H adatom on W(110); transition-state theory on PBEsol with r2SCAN+rVV10's prefactor (remark: the same calculation in r2SCAN+rVV10 missed its lab check on barriers); hopping rate per path in the easiest direction at 25 °C 3.4e+11 s⁻¹